LDA gives W3Fe5 (P4/mmm, No. 123) a volume of 12 Å³ per atom.
PBEsol gives InScO2 (R-3m, No. 166) a density of states within about 0.2 eV of the Fermi level of 0.254 states/eV per atom, a mean Fermi velocity of 3.996 10⁵ m/s, a shear modulus (Hill average) of 44.64 GPa, a Young's modulus (Hill average) of 119.4 GPa, an elastic constant C11 of 166.6 GPa and an elastic constant C12 of 71.82 GPa.
LDA predicts that Ga5Al2P3Sb4 (R3m) (at 6 GPa) has a calculated band gap of 0.0 eV.
TM gives Ga2Sb2S3Te3 (R-3m, No. 166) a density of states within about 0.2 eV of the Fermi level of 0.216 states/eV per atom.
r2SCAN+rVV10 predicts that Mn2W (I4/mmm) has a density of states within about 0.4 eV of the Fermi level of 0.794 states/eV per atom, a spin polarisation near the Fermi level of -40.39 % and a largest spin moment on one atom of 3.015 μB.
PET-OMat-S (machine-learned potential) predicts that In2GaAlP4 (Cm, No. 8) has a volume of 24 Å³ per atom.
r2SCAN predicts that Rb2LiBi (Cmcm, No. 63) (remark: without LO-TO splitting) has a highest zone-center phonon frequency of 412 cm⁻¹.
r2SCAN predicts that CV2 (P-3m1, No. 164) (uniaxial strain ε = -1.2% along [11-20]) (remark: doubtful) has a mean Fermi velocity of 2.303 10⁵ m/s.
HSE06 gives CaZn4O5 (C2/m) a formation energy of -1.7 eV per atom.
PBEsol predicts that Ta4CN3 (P2/m, No. 10) has a formation energy of -1.1 eV per atom.
HSE06 gives Sn3Si5 (R3m, No. 160) a volume of 25 Å³ per atom.
PET-OMAD-S (machine-learned potential) gives Sn2S3Se (C2/m) (remark: doubtful: it includes the strain energy of another functional's geometry) a formation energy of -0.4 eV per atom.